With r2SCAN molecular dynamics, we obtain for one impact of a neutral 25 eV Xe atom on clean monoclinic HfO2(-111) surface (incident along the normal, on a line that passes 0.80 Å from O 1.2 Å below the top and 1.59 Å from Hf 1.2 Å below the top, slab at 0 K, depths below the host's highest atom, negative above it) (remark: one trajectory, not a mean) a kinetic energy of the slab (at 60.2 fs) of 4.84 eV, a kinetic energy of the slab (at 80.1 fs) of 8.39 eV, a kinetic energy of the slab (at 163.8 fs) of 5.62 eV, a kinetic energy of the slab (at 220.8 fs) of 5.88 eV, a kinetic energy of the slab (at 247.8 fs) of 5.55 eV and a kinetic energy of the slab (at 301.6 fs) of 8.19 eV.

Calculations on C on O's site next to a vacancy of O in alpha-quartz SiO2 (space group P3221) (net spin 1 μB at charge +3 and 0 μB at charge +2, in a metastable form at charge +2) with DFT-r2SCAN (remark: one charge is never the lowest (negative U); a lower electronic state was found; the pair isn't bound at some charges; an unsure charge correction) yield a mass-weighted displacement ΔQ between the charge states (+3/+2) of 9.26 amu^½ Å and a largest displacement of an atom between the charge states (+3/+2) of 1.00 Å.